First-principles data

MoHf4Se8Te2 (No. 156)
functional: SCAN
D(E) averaged from about 0.4 eV below to about 0.4 eV above EF: 0.330 states/eV per atom

scandium sulfide (Sc3S) (No. 63)
functional: DFT-PBEsol
D(E) averaged from about 0.2 eV below to about 0.2 eV above EF: 0.938 states/eV per atom